Computed values

r²SCAN with HSE06 band edges predicts that vanadium replacing Nb in Sr$_{2}$NbN$_{3}$ in C2/c, monoclinic (remark: further charges may be stable) has a transition level ε(1+/4+) measured from the VBM of 0.11 eV, a transition level ε(1+/4+) measured down from the CBM of 3.25 eV, a transition level ε(0/1+) measured from the VBM of 0.20 eV, a transition level ε(0/1+) measured down from the CBM of 3.16 eV, a transition level ε(1-/0) measured from the VBM of 2.99 eV and a transition level ε(1-/0) measured down from the CBM of 0.37 eV.

r²SCAN with HSE06 band edges predicts that Zn vacancy in MgZn3Se4 in I-42m (site 4d at 0 0.5 0.25) (remark: further charges may be stable) has a number of unpaired electrons per defect of charge +2 of 0.00, a number of unpaired electrons per defect of charge -1 of 1 and a number of unpaired electrons per defect of charge -2 of 0.00.

r²SCAN with HSE06 band edges gives BaMoO$_{3}$(SeO$_{3}$) in P2$_{1}$/c, monoclinic an n-type Fermi-level limit below the conduction band edge of 1.30 eV.

r²SCAN with HSE06 band edges predicts that a Ga vacancy (VGa) in monoclinic Ga$_{2}$O$_{3}$ (4i, frac. coords. 0.09 0 0.29, growth conditions minimizing the defect's E$_{form}$) (remark: further charges may be stable) has an E$_{form}$ at the VBM (q = +3) of 2.42 eV, an E$_{form}$ at the VBM (q = +2) of 3.02 eV, an E$_{form}$ at the VBM (q = +1) of 4.25 eV, an E$_{form}$ at the VBM (q = 0) of 6.09 eV, an E$_{form}$ at the VBM (q = -1) of 7.98 eV and an E$_{form}$ at the VBM (q = -2) of 9.62 eV.

r²SCAN with HSE06 band edges predicts that N replacing O (NO) in Ba$_{2}$P$_{2}$TeO$_{9}$ in P$\bar{1}$, triclinic (on the 2i (0.47, 0.7, 0.81) site) has a number of unpaired electrons per defect of charge +1 of 0.00, a number of unpaired electrons per defect of charge 0 of 1 and a number of unpaired electrons per defect of charge -1 of 0.00.

HSE06 hybrid DFT predicts that RbVP$_{2}$S$_{7}$(10$\bar{1}$) in C2, monoclinic (S termination above P, S, S and RbVS, from the bulk band edges) has an EA of 4.00 eV.

r²SCAN+rVV10 gives the (40-1) surface of Ta2PtS6 in C2/m (ending in S over S, Ta, S and Pt) an average surface stress (f$_{xx}$ + f$_{yy}$)/2 (positive in tension) of 0.5 N/m.

r²SCAN with HSE06 band edges predicts that Li replacing Mg (LiMg) in BaCa$_{2}$MgSi$_{2}$O$_{8}$ in P$\bar{3}$, trigonal (in the growth regime where the defect forms most readily) (remark: further charges may be stable) has an E$_{form}$ at the VBM (q = -1) of 2.83 eV.